{"formula": "AlGa3TeSe2S", "sg": "Pm", "xc": "rev-vdW-DF2", "remark": "doubtful: it includes the strain energy of another functional's geometry", "energy of mixing from Ga4TeSe2S and Al4TeSe2S in the Pm structure [meV/atom]": 2.863}